OH-terminated MgO(111) with a bridging OH density of 13.1 nm⁻², Mg atom (bonded to 3 O of the surface) of the adsorbed product of the step O-H* + O-Mg(C5H5)* → (O)2Mg* + CpH (earlier: MgCp2 binds at O-H and loses Cp as CpH), areal coverage of 1.09 per square nanometer | HSE06 ΔSCF on r2SCAN+rVV10 geometries (remark: its lab check passed, but had no case like this; the product may have lower forms) | core-level Mg 2p3/2 binding-energy shift (relative to the substrate's own line) 1.82 eV